Calculated properties

With HSE06 on r²SCAN geometries, we obtain for a Zn atom (bonded to 4 O; 1.90 Å from the defect) at an O vacancy holding one H (charge +1; as H on metal; the missing O was bonded to 4 Zn; nearest metals Zn at 1.9 Å, Zn at 2.0 Å, Zn at 2.1 Å, Zn at 3.1 Å and Zn at 3.1 Å) in amorphous In-Zn-O with In:Zn = 1:5 (remark: such values missed their lab check; a learned potential made the glass) a ⁶⁷Zn NMR quadrupolar coupling parameter C_Q of 17.8 MHz.
With LAK on r²SCAN geometries, we obtain for a Zn atom (bonded to 4 O; 3.30 Å from the defect) at an O vacancy with one H 3.9 Å away (charge -1; as H on metal; the missing O was bonded to 3 Ga; the metals nearest to the vacant site are Ga at 1.3 Å, Ga at 1.5 Å, Zn at 1.8 Å, Zn at 3.2 Å and Zn at 3.3 Å) in amorphous Ga-Zn-O with Ga:Zn = 1:1 (remark: such values missed their lab check; a learned potential made the glass; metals trap two of the electrons) a ⁶⁷Zn NMR quadrupolar coupling parameter C_Q of 16.4 MHz.
Calculations on a Zn atom (bonded to 4 O; 3.37 Å from the defect) at interstitial H (charge -1; as H on metal; nearest metals Ga at 1.6 Å, In at 2.1 Å, In at 2.9 Å, Zn at 3.4 Å and Ga at 3.7 Å) in amorphous In-Ga-Zn oxide (In:Ga:Zn = 2:1:3) with r2SCAN (remark: such values missed their lab check; a learned potential made the glass; usually not the lowest form at this charge; includes a lasting rearrangement of the glass) yield a ⁶⁷Zn NMR quadrupolar coupling parameter C_Q of 26.8 MHz and a quadrupolar asymmetry of 0.26.
With LAK on r²SCAN geometries, we obtain for a Zn atom (bonded to 4 O; 3.55 Å from the defect) at an O vacancy holding one H (charge +1; as H on metal; the missing O was bonded to 4 Zn; nearest metals Zn at 1.8 Å, Zn at 2.1 Å, Zn at 2.7 Å, Zn at 2.8 Å and Ga at 3.5 Å) in amorphous InGaZnO_x (In/Ga/Zn molar ratio 1/3/6) (remark: such values missed their lab check; a learned potential made the glass) a ⁶⁷Zn NMR quadrupolar coupling parameter C_Q of 17.6 MHz.
Calculations on a Zn atom (bonded to 5 O at 1.94 to 2.43 Å) in amorphous Ga-Zn-O with Ga:Zn = 1:2 (defect-free, quenched sample 6) with LAK on r²SCAN geometries (remark: such values missed their lab check; a learned potential made the glass) yield a ⁶⁷Zn NMR quadrupolar coupling parameter C_Q of 15.8 MHz.
Calculations on a Zn atom (bonded to 3 O and 1 H; to 4 O without the defect; 1.71 Å from the defect) (the higher in coupling of 2 such) at an O vacancy holding two H (charge 0; as two H on metals; the missing O was bonded to 1 Ga and 3 Zn; nearest metals Ga at 1.8 Å, Zn at 2.0 Å, Zn at 2.7 Å, Zn at 2.8 Å and Zn at 3.1 Å) in amorphous Ga-Zn-O with Ga:Zn = 1:5 with r2SCAN (remark: such values missed their lab check; a learned potential made the glass) yield a ⁶⁷Zn NMR quadrupolar coupling parameter C_Q of 10.1 MHz and a quadrupolar asymmetry of 0.53.
Calculations on a Zn atom (bonded to 4 O; to 5 O without the defect; 1.95 Å from the defect) at an O vacancy (charge +2; the missing O was bonded to 4 Zn; nearest metals Zn at 1.8 Å, Zn at 1.9 Å, Zn at 2.0 Å, Zn at 2.1 Å and Zn at 3.0 Å) in amorphous In-Zn-O with In:Zn = 1:3 with LAK on r²SCAN geometries (remark: such values missed their lab check; a learned potential made the glass) yield a ⁶⁷Zn NMR quadrupolar coupling parameter C_Q of -18.0 MHz.
With LAK on r²SCAN geometries, we obtain for a Zn atom (bonded to 4 O; 3.11 Å from the defect) at interstitial H (charge -1; as H on metal; nearest metals Zn at 1.6 Å, In at 2.2 Å, Zn at 2.4 Å, In at 3.1 Å and Zn at 3.1 Å) in amorphous In-Zn-O with In:Zn = 1:2 (remark: such values missed their lab check; a learned potential made the glass; usually not the lowest form at this charge) a ⁶⁷Zn NMR quadrupolar coupling parameter C_Q of 25.8 MHz.